According to PET-MAD-S 1.6 (machine-learned potential), GaBPAs in R3m, No. 160 has a shear modulus (Hill average) of 74.78 GPa, a Young's modulus (Hill average) of 180.9 GPa, an elastic constant C11 of 202.6 GPa, an elastic constant C12 of 52.11 GPa, an elastic constant C13 of 43.14 GPa and an elastic constant C33 of 254.6 GPa.